Computed values

Q: What does ωB97X-D3(BJ) give for the gas-phase ligand exchange InF3 + TiCl4 → InClF2 + TiCl3F?
A: The d(In-F) for the reacting bond of reactant 1 is 1.92 Å, the first-reactant Mayer bond order for the In–F bond that undergoes reaction is 0.91, the Hirshfeld partial charge on the In atom of the first reactant is 0.99 e, the separation between the Ti and Cl atoms of the second reactant's reacting bond is 2.16 Å, the Mayer's bond order for the reacting titanium-chlorine bond in the second-listed reactant is 1.20 and the Hirshfeld atomic charge q(Ti) in the second reactant is 0.42 e.

Q: What does ωB97X-D3(BJ) give for the reactant complex (RC) for the ligand-exchange reaction PtF₆ + In(CH₃)₃ → Pt(CH₃)F₅ + In(CH₃)₂F in the gas phase (triplet)?
A: The In–F distance (bond formed in the reaction) is 2.12 Å and the MBO of the In–F bond that forms in the reaction is 0.45.

Q: What does ωB97X-D3(BJ) give for the product complex of the gas-phase ligand exchange InF3 + SiH2Cl2 → InHF2 + SiHCl2F (singlet)?
A: The length of the In–F bond that is cleaved in the reaction is 2.37 Å, the MBO(In–F) for the bond broken during the reaction is 0.14, the length of the Si–H bond that is cleaved in the reaction is 4.71 Å, the MBO(Si–H) for the bond broken during the reaction is 0.00, the In–H distance (bond formed in the reaction) is 1.68 Å and the MBO of the In–H bond that forms in the reaction is 0.97.